Compound  Space group  System  Method  HSE06-calculated migration energy E_m of H_i along the easiest route [eV]
barium iron tantalate  P4/mmm, #123  ion: H, by: interstitial, directions: 1  a search for hops corrected in HSE06 (with a learned potential, which alone relaxed some or all structures)  0.28
scheelite-type lutetium arsenate  -  ion: H, by: interstitial, directions: 1  a search for hops corrected in HSE06 (with a learned potential, which alone relaxed some or all structures)  0.34
Sr6Mn2TiGe3O18  Cmmm, #65  ion: H, by: interstitial, directions: 1  a search for hops corrected in HSE06 (with a learned potential, which alone relaxed some or all structures)  0.3